MgAl2SnO6 (P-3m1), on the lattice of MgGa2SnO6 | rVV10 | calculated band gap: 0.00 eV